Simulation summary

Calculations on AlCuSSe (Cm) with SevenNet-0 (machine-learned potential) yield a transverse sound velocity v$_{t}$ of the polycrystalline aggregate of 2.281 km s⁻¹ and an elastic Debye temperature θ$_{D}$ of 278.9 K.

Calculations on zinc-blende BeSe (F-43m) (-1.2% biaxial strain in the (111) plane) with GFN1-xTB (tight binding) yield a frequency of the lowest Γ-point optical mode (negative values denote imaginary frequencies) of 561.0 cm⁻¹.